Computed values

BiVTe4 in P-6m2, on the lattice of BiTaTe4 by PBE+D3(BJ) -> average DOS within approximately ±0.2 eV of the Fermi level 0.591 states/eV per atom, spin polarization P close to the Fermi level -20.11 %, largest single-site spin moment (m_max) 0.932 Bohr magnetons
Hf2SnSiO8 in P-1, +1% biaxial strain in the (010) plane by HSE06@PBE -> computed E_g 4.75 eV
RuNi2Cu2 in C2/m, no. 12, +1.5% biaxial strain in the (100) plane by GGA-PBEsol -> maximum distance from Ni to its first-shell neighbors 2.641 angstrom, strain perpendicular to the (100) plane -1.880 %
HfGeO4 in P-4m2, on the lattice of HfVO4 by r²SCAN -> conduction-band effective mass 0.27 mₑ
CuAu-ordered InGaSb2, +1% biaxial strain in the (001) plane by LDA -> mean atomic volume 31.0 A^3/atom
CdAuAlSe4 in R3m, no. 160 by GGA-PBEsol -> ρ 6.310 g cm⁻³, mean NN distance 2.517 angstrom, cell length a 3.962 angstrom, lattice parameter c 37.88 angstrom, mean distance between the Se site and its first-shell neighbors 2.638 angstrom
Ti2NBr in P-6m2, no. 187, +1% biaxial strain in the (0001) plane by GGA-PBE (remark: without LO-TO splitting) -> highest phonon wavenumber at q = 0 (without LO–TO splitting) 378 cm⁻¹
elpasolite Cs2LiLaI6 by r²SCAN -> computed E_g (direct) 3.687 eV
CsRbSr2I6 in P4/mmm, no. 123, at 2 GPa by GGA-PBE -> computed E_g 3.64 eV
Ba2SnVO6 in P4/mmm by GGA-PBE -> ρ 6.626 g cm⁻³, mean NN distance 2.173 angstrom, cell length a 5.764 angstrom, lattice parameter c 4.076 angstrom, Sn-site bond length averaged over the 6 nearest neighbours 2.083 angstrom
BiSbI6, 2D sheet, +1.6% biaxial strain in its plane by LDA -> computed E_g 2.23 eV
Ga8Se5S3 in P3m1 by r²SCAN+D3(BJ) -> mean atomic volume 23.4 A^3/atom
PbGe2SeTe2 in P3m1, no. 156 by GGA-PBEsol (remark: doubtful) -> directional harmonic mean hole mass ⟨1/m_h*⟩⁻¹ 0.101 mₑ
Al3V3N8 in R-3m, no. 166, -1.5% biaxial strain in the (0001) plane by PET-MAD-S 1.6+D3(BJ) (machine-learned potential) -> mean atomic volume 9.4 A^3/atom
WMo3S8 in P-6m2, no. 187 by PET-OMat-S+D3(BJ) (machine-learned potential) -> wavenumber of the lowest-lying optical phonon at the Brillouin zone centre (negative if imaginary) 17.56 cm⁻¹
Sc2AgGeN4 in P-6m2, no. 187, +0.75% shear strain between [0001] and [11-20] by GGA-PBE (remark: doubtful) -> average DOS within approximately ±0.2 eV of the Fermi level 0.218 states/eV per atom